Calculated properties

When O on C's site next to a vacancy of Si in 4H-SiC (P63mc) (4H polytype, charge +1, spin 3/2, on the hexagonal site of C and the quasi-cubic site of Si, about Cs symmetry, nucleus: C with 4 Si at 1.88 to 1.90 Å, 2.9 Å from the atom with the most spin, mean of 4 alike) is calculated with r2SCAN on HSE06 geometries (remark: a state with opposed spins is lower; not HSE06's ground state; in a test radical the isotropic part was over 25% off the all-electron value), the ¹³C isotropic hyperfine parameter a_iso is 7.84 MHz and the dipolar part of the ¹³C hyperfine interaction, (A∥ − A_iso)/2 is 1.72 MHz.